At the scalar-relativistic Hartree-Fock level, an isolated pair of neutral Ba and Re atoms (lowest electronic state found, relative to the separate atoms) (remark: not checked against measurements; lacks spin-orbit coupling, which matters here) shows an interaction potential at an internuclear distance of 2 Å of 6.298 eV, an interaction potential at an internuclear distance of 2.2 Å of 3.712 eV and an interaction potential at an internuclear distance of 2.4 Å of 2.497 eV. At the DFT-r2SCAN level, the point defect Hf_Ta in ferroelectric LiTaO3 in No. 161 shows a nearest-neighbour Hf–O distance, charge state +3 of 1.92 Å, a hafnium displacement from the lattice site in the +3 charge state of 0.32 Å, a nearest-neighbour Hf–O distance, charge state 0 of 1.99 Å and a hafnium displacement from the lattice site in the 0 charge state of 0.15 Å.